{"compound": "Ta2Mo2S5Se3", "space_group": "#6", "system": "+1% biaxial strain in the (001) plane, other dimensions held", "method": "PBE+D3(BJ)", "theoretical electronic band gap [eV]": 0.00}